Calculated properties

compound & symmetry & theory & remark & E_f [eV per atom] \\
\hline
tetragonal MgCdTe2 & I-42d & DFT (PBEsol) & - & -0.60 \\
trigonal Ti3C2 & P-3m1 & DFT-LDA & - & -0.80 \\
Sc2RuAg2 & I4/mmm & HSE06 hybrid DFT & - & -0.53 \\
hexagonal GdTmIn & P63/mmc & PET-OMat-S (machine-learned potential) & - & -0.37 \\
cubic CdPb3S4 & Pm-3m & r2SCAN meta-GGA & - & -0.65 \\
cubic HfGa7 & Fm-3m & rev-vdW-DF2 & - & -0.14 \\
monoclinic Hg3STe2 & C2 & DFT (PBEsol) & - & -0.12 \\
tetragonal PtRh4Ti5 & P4/mmm & r2SCAN meta-GGA & - & -0.80 \\
orthorhombic Rb2NaAgTiSe4 & C222 & r2SCAN meta-GGA & - & -1.25 \\
tetragonal BaSr2La & P4/mmm & PET-OMAD-S (machine-learned potential) & doubtful: it relaxed to a cell whose proportions differ from the given one's by over 8% & 0.19 \\
Cr5Ta & P6/mmm & DFT (PBEsol) & - & 0.25 \\
monoclinic KRb2Sc3Te6 & Cm & DFT-LDA & - & -1.32 \\
orthorhombic Sc2InN3 & Pmmm & DFT (PBEsol) & - & -1.30 \\
tetragonal La5AgS8 & I-4 & r2SCAN meta-GGA & - & -2.27 \\
tetragonal K2AlTlTe4 & I-42m & BEEF-vdW & - & -0.66 \\
orthorhombic Ca6Cu2AuBi3 & Immm & DFT (PBEsol) & - & -0.58 \\